Simulation summary

DFT-HSE06 predicts that a Pd_Ga center in zinc-blende GaAs (charge -1, spin 1, about C3v symmetry, nucleus: Ga with 4 As at 2.41 to 2.47 Å, 3.95 Å from the atom with the most spin, mean of 3 alike) (remark: the ground state is unsure; sensitive to the k-mesh) has a spin density integrated over the atom's Voronoi cell of 0.012 electrons, a PAW-sphere s spin population of the atom of 0.004 electrons, a site-projected net spin of p character (PAW sphere) of 0.009 electrons and an atomic d spin population ρd (PAW sphere) of 0.001 electrons.
PBEsol on HSE06 geometries gives Au_Si–S_Si in diamond cubic Si [Fd-3m, No. 227] (charge +1, spin 1, about C3v symmetry, nucleus: Si with 4 Si at 2.35 to 2.36 Å, 7.7 Å from the atom with the most spin, mean of 6 alike) (remark: the ground state is unsure) a spin density integrated over the atom's Voronoi cell of 0.017 electrons.
r2SCAN on HSE06 geometries gives B_C–P_C in 4H-SiC [P6_3mc, No. 186] (4H polytype, charge +1, spin 1/2, on the quasi-cubic site of C and the quasi-cubic site of C, about C1 symmetry, nucleus: Si with 2 C at 1.84 to 1.85 Å, 1 B at 1.93 Å and 1 P at 2.17 Å, 1.93 Å from the atom with the most spin) a spin density integrated over the atom's Voronoi cell of 0.040 electrons.
DD-PBE0 on HSE06 geometries predicts that Nb_Zr–v_O in m-ZrO2 (charge +2, spin 1/2, on the O site with 3 Zr at a mean 2.09 Å, about C1 symmetry, nucleus: Zr with 6 O at 2.04 to 2.24 Å, 3.57 Å from the atom with the most spin) has a spin density integrated over the atom's Voronoi cell of 0.051 electrons.
DFT-HSE06 predicts that F_O–La_Zr in ordered Hf0.5Zr0.5O2 [Pc, No. 7] (polar orthorhombic phase, Hf and Zr in alternate (001) planes, charge -1, spin 1/2, on the O site with 1 Hf and 2 Zr at a mean 2.11 Å, about C1 symmetry, nucleus: Hf with 7 O at 2.06 to 2.23 Å, 3.38 Å from the atom with the most spin) (remark: this charge is never the stable one) has a spin density integrated over the atom's Voronoi cell of 0.019 electrons, a PAW-sphere s spin population of the atom of 0.001 electrons and an atomic d spin population ρd (PAW sphere) of 0.018 electrons.
DD-PBE0 on HSE06 geometries predicts that Pt on Ti's site in rutile TiO2 [P42/mnm] (charge +1, spin 1/2, about C1 symmetry, nucleus: Ti with 6 O at 1.82 to 2.12 Å, 2.12 Å from the atom with the most spin) has a spin density integrated over the atom's Voronoi cell of -0.010 electrons.
DD-PBE0 on HSE06 geometries gives Cd_Ga–Mn_Ga in alpha-GaN (charge 0, spin 3/2, about Cs symmetry, nucleus: Mn with 4 N at 1.79 to 1.94 Å, part of the defect and with the most spin) a spin density integrated over the atom's Voronoi cell of 2.972 electrons.
r2SCAN on HSE06 geometries predicts that Al_Si–F_O in zircon-type HfSiO4 (charge +1, spin 1/2, about C1 symmetry, nucleus: Si with 4 O at 1.63 Å, 3.28 Å from the atom with the most spin) has a spin density integrated over the atom's Voronoi cell of -0.002 electrons.
r2SCAN on HSE06 geometries gives C_Si–Ti_Si in β-Si3N4 (charge +1, spin 1/2, about C1 symmetry, nucleus: Si with 4 N at 1.72 to 1.73 Å, 1.72 Å from the atom with the most spin, the higher in isotropic coupling's size of 2 such) a spin density integrated over the atom's Voronoi cell of 0.004 electrons.
PBEsol on HSE06 geometries predicts that Sc on Al's site next to a vacancy of N in wurtzite AlN [P63mc] (charge 0, spin 1/2, about Cs symmetry, nucleus: Al with 4 N at 1.86 to 1.90 Å, 3.26 Å from the atom with the most spin, mean of 2 alike) has a spin density integrated over the atom's Voronoi cell of 0.003 electrons.
r2SCAN on HSE06 geometries gives a Re_C center in diamond (C) (charge +1, spin 1, about Td symmetry, nucleus: C with 4 C at 1.54 to 1.56 Å, 2.97 Å from the atom with the most spin, mean of 12 alike) a spin density integrated over the atom's Voronoi cell of 0.000 electrons.
DD-PBE0 on HSE06 geometries predicts that v_Ge–F_i in Ge-I (at the measured lattice, charge -1, spin 1, about Cs symmetry, nucleus: Ge with 3 Ge at 2.45 to 2.50 Å and 1 F at 2.74 Å, with the most spin, mean of 2 alike) (remark: the ground state is unsure; probably depends on the cell's size) has a spin density integrated over the atom's Voronoi cell of 0.267 electrons.
DD-PBE0 on HSE06 geometries predicts that Y_Al–O_i in sapphire (Al2O3) (charge -1, spin 1/2, about C1 symmetry, nucleus: Y with 7 O at 2.09 to 2.30 Å, part of the defect, 3.87 Å from the atom with the most spin) (remark: this charge is never the stable one) has a spin density integrated over the atom's Voronoi cell of 0.011 electrons.
DFT-HSE06 gives P on Ga's site in zinc-blende GaP [F-43m] (charge -1, spin 1/2, about C3v symmetry, nucleus: Ga with 4 P at 2.35 to 2.37 Å, 3.11 Å from the atom with the most spin, mean of 3 alike) a spin density integrated over the atom's Voronoi cell of 0.005 electrons, a PAW-sphere s spin population of the atom of -0.002 electrons, a site-projected net spin of p character (PAW sphere) of -0.005 electrons and an atomic d spin population ρd (PAW sphere) of 0.006 electrons.
PBEsol on HSE06 geometries gives La_Hf–Nb_Hf in m-HfO2 (charge +1, spin 1/2, about C1 symmetry, nucleus: Hf with 7 O at 2.02 to 2.22 Å, 2.22 Å from the atom with the most spin) a spin density integrated over the atom's Voronoi cell of -0.003 electrons.
DD-PBE0 on HSE06 geometries gives a Co_Sn center in rutile SnO2 (charge -1, spin 2, about D2h symmetry, nucleus: Sn with 6 O at 2.04 to 2.09 Å, 3.15 Å from the atom with the most spin, mean of 2 alike) a spin density integrated over the atom's Voronoi cell of 0.000 electrons.
DFT-HSE06 predicts that v_In–H_i in zinc-blende InP (charge -1, spin 1/2, about Cs symmetry, nucleus: P with 4 In at 2.56 to 2.57 Å, 4.06 Å from the atom with the most spin, mean of 2 alike) has a spin density integrated over the atom's Voronoi cell of 0.042 electrons, a PAW-sphere s spin population of the atom of 0.002 electrons and a site-projected net spin of p character (PAW sphere) of 0.024 electrons.
PBEsol on HSE06 geometries predicts that Si on Y's site in cubic Y2O3 [Ia-3] (charge 0, spin 1/2, on the Y site with 6 O at a mean 2.28 Å, about C1 symmetry, nucleus: Y with 6 O at 2.20 to 2.65 Å, with the most spin) (remark: this charge is never the stable one) has a spin density integrated over the atom's Voronoi cell of 0.211 electrons.
DD-PBE0 on HSE06 geometries gives N on O's site next to Y on La's site in hexagonal La2O3 [P-3m1] (charge 0, spin 1/2, on the O site with 6 La at a mean 2.73 Å, about Cs symmetry, nucleus: La with 6 O at 2.36 to 2.76 Å and 1 N at 2.77 Å, 2.77 Å from the atom with the most spin, mean of 2 alike) a spin density integrated over the atom's Voronoi cell of 0.009 electrons.
r2SCAN on HSE06 geometries predicts that an Ag_Ti center in tetragonal SrTiO3 (charge -1, spin 1, about C1 symmetry, nucleus: Ag with 6 O at 2.07 to 2.09 Å, part of the defect and with the most spin) (remark: some of the distortion may be the host's own) has a spin density integrated over the atom's Voronoi cell of 0.818 electrons.
DFT-HSE06 gives Al_Ge–P_Ge in α-quartz GeO2 [P3_121, No. 152] (charge +1, spin 1/2, about C1 symmetry, nucleus: P with 4 O at 1.52 to 1.55 Å, part of the defect, 4.12 Å from the atom with the most spin) (remark: HSE06, which gave the structure, may spread the hole too far) a spin density integrated over the atom's Voronoi cell of 0.000 electrons.
DFT-HSE06 predicts that a Ni_B center in c-BN (charge +1, spin 1, about Cs symmetry, nucleus: Ni with 4 N at 1.77 Å, part of the defect and with the most spin) has a spin density integrated over the atom's Voronoi cell of 1.368 electrons, a PAW-sphere s spin population of the atom of 0.001 electrons, a site-projected net spin of p character (PAW sphere) of 0.090 electrons and an atomic d spin population ρd (PAW sphere) of 1.207 electrons.